Calculated properties

compound & space group & system & functional & result \\
\hline
rhombohedral MgZnTeSe & R3m, rhombohedral & - & HSE06 & calculated band gap 2.48 eV \\
monoclinic Ba$_3$Ge$_2$P$_4$ & P2$_1$/c, monoclinic & - & r2SCAN & clamped-ion dielectric permittivity ε(∞) 9.29 \\
orthorhombic Ti$_3$ZnN & Cmcm, orthorhombic & - & r2SCAN & electron-phonon resistivity at 300 K 44.0 micro-ohm cm \\
orthorhombic Sr$_3$P$_4$ & Fdd2, orthorhombic & temperature: 900, bands: hse06, carriers: holes, doping: 19 & r2SCAN's bands fitted to HSE06's (with spin-orbit coupling) & E$_g$ used (HSE06+SOC) 1.52 eV \\
tetragonal CuHg$_2$BS$_4$ & I$\bar{4}$, tetragonal & - & HSE06 & calculated band gap 1.25 eV \\
monoclinic GaCrO$_3$ (22$\bar{1}$) & C2/c, monoclinic & - & r2SCAN+U & E$_{surf}$ 1.31 J/m^2 \\
orthorhombic TlNbB$_2$O$_6$ & Pna2$_1$, orthorhombic & - & r2SCAN & calculated density 5.03 g/cm3; energy relative to competing phases -4 meV atom⁻¹; cohesive energy per atom 6.27 eV/atom \\
monoclinic Ba$_2$Cu$_2$ThSe$_5$ & C2/m, monoclinic & - & r2SCAN+rVV10 & G-modulus 28 GPa; modulus of elasticity 70 GPa \\
corundum (Al$_2$O$_3$) & - & - & HSE06, without spin-orbit coupling & calculated photodiode E$_g$ 8.10 eV \\
monoclinic Cu$_2$GeSe$_3$ & Cc, monoclinic & temperature: 300 & Boltzmann equation in PET-MAD, on a structure that the potential relaxed and DFT didn't & average phonon broadening relative to mode frequency at room temperature from the BTE with a machine-learning force field 3.66 %; 4ph share of the total scattering rate of heat-carrying phonons at room temperature (phonon BTE with an ML potential) 14.6 %; phonon mean free path at 50% cumulative lattice thermal conductivity at room temperature (BTE, machine-learning potential) 80.4 nm \\
Ca3Al4O9 & Cmm2 & - & Meep, on r2SCAN with the gap of HSE06 & WGP extinction ratio at 193 nm 1.5 dB; optical transmission through the wire-grid polarizer (WGP) at 193 nm 87 % \\
tetragonal CuGaSiSe$_4$ & I$\bar{4}$, tetragonal & - & r2SCAN & E$_{form}$ -0.55 eV/atom \\
monoclinic PrSeBr & P2$_1$/c, monoclinic & - & r2SCAN+rVV10 & E$_{form}$ -2.19 eV/atom \\
rhombohedral HgCdSeS & R3m, rhombohedral & - & G0W0 with spin-orbit coupling & calculated band gap 0.59 eV \\
tetragonal Cd$_2$GeTe$_4$ & I$\bar{4}$, tetragonal & - & HSE06 & calculated lowest direct bandgap 1.29 eV \\
RuIr2Te6 & C2/m & element: Te & r2SCAN, initial state alone & mean initial-state E$_B$(Te 3d5/2) 572.68 eV; site-to-site spread (max − min) of Te 3d5/2 binding energies in the initial-state approximation 0.33 eV \\